First-principles data

## VMoCo2Si2 in P-4m2, No. 115
AM05 results
remark: doubtful: it includes the strain energy of another functional's geometry
energy relative to the composition-weighted average of VCoSi and MoCoSi in their F-43m forms: -7.693 meV atom⁻¹